Calculated properties

According to r²SCAN, Al3 Co1 Cu2 Hf3 (P-62m) has a formation energy per atom of -0.5 eV per atom. According to r²SCAN shifted to the HSE06 gap, Al1 O9 P3 (Cc) has a direct absorption onset at α = 1 μm⁻¹ of 8.74 eV, a calculated offset of the absorption onset above the band gap of 0.89 eV, a direct absorption onset at α = 10 μm⁻¹ of 9.71 eV, an optical absorption coefficient for vertical transitions at a wavelength of 589 nm of 0.00 per μm and an ideal solar cell efficiency η (thickness L = 0.5 μm, direct absorption) of 0.0 %. According to r²SCAN, Al1 Au1 Sc2 (P4/mmm) has a magnitude of the Al quadrupole coupling constant of 4.59 MHz and a highest Al NQR frequency of 1.38 MHz. At the r²SCAN level, Ni2 Sc5 Y1 (Cmcm) shows an average QTAIM atomic volume of Y of 20.1 Å3, an average QTAIM atomic volume of Sc of 18.8 Å3 and an average QTAIM atomic volume of Ni of 30.5 Å3. According to r²SCAN, LaPd4Bi (F-43m) has a 6s orbital population per Bi atom (occupied states) of 1.7, an occupied Bi 6s band centre relative to E_F of -11.05 eV, a 6p orbital population per Bi atom (occupied states) of 3.1 and an occupied Bi 6p band centre relative to E_F of -3.30 eV. At the r²SCAN level, ordered PbZr0.6Ti0.4O3 (R3m) shows an average QTAIM atomic volume of Pb of 20.7 Å3, an average QTAIM atomic volume of Zr of 10.0 Å3, an average QTAIM atomic volume of Ti of 7.1 Å3 and an average QTAIM atomic volume of O of 13.2 Å3. At the r²SCAN level, Ag1 Ga1 Ge1 S4 (P1) shows a ⟨q_Bader⟩(Ag) of 0.49 e, a ⟨q_Bader⟩(Ga) of 1.32 e, a ⟨q_Bader⟩(Ge) of 1.42 e and a ⟨q_Bader⟩(S) of -0.81 e. According to r²SCAN+rVV10, Pd1 Te2 Th1 (P3m1) has an energy offset between the first and second valence bands of 0.52 eV.